1. zinc-blende gallium phosphide, (Si_Ga–Si_Ga) defect complex, q = 0: r²SCAN (remark: such values missed their lab check, which had only other elements; one k-point can split like atoms by about 0.3 eV) initial-state P 2p core-level shift ΔE_B with respect to the perfect crystal for the atom at 4.4 Å from the defect centre -0.01 eV, initial-state Ga 2p core-level shift ΔE_B with respect to the perfect crystal for the atom at 4.6 Å from the defect centre 0.15 eV, mean initial-state Ga 2p binding energy shift of 2 atoms at 4.9 Å from the defect centre, relative to the pristine crystal -0.23 eV, initial-state Ga 2p core-level shift ΔE_B with respect to the perfect crystal for the atom at 5.3 Å from the defect centre -0.24 eV
2. ZB indium phosphide, (P_In–Be_In) defect complex, q = -1: r²SCAN (remark: such values missed their lab check, which had only other elements; one k-point can split like atoms by about 0.3 eV) initial-state P 2p core-level shift ΔE_B with respect to the perfect crystal for the atom at 3.9 Å from the defect centre -0.40 eV, initial-state P 2p core-level shift ΔE_B with respect to the perfect crystal for the atom at 4.7 Å from the defect centre -0.85 eV, mean initial-state In 3d binding energy shift of 2 atoms at 5.3 Å from the defect centre, relative to the pristine crystal -0.26 eV, mean initial-state In 3d binding energy shift of 2 atoms at 5.7 Å from the defect centre, relative to the pristine crystal -0.42 eV, initial-state In 3d core-level shift ΔE_B with respect to the perfect crystal for the atom at 5.9 Å from the defect centre -0.25 eV, initial-state In 3d core-level shift ΔE_B with respect to the perfect crystal for the atom at 6.6 Å from the defect centre -0.54 eV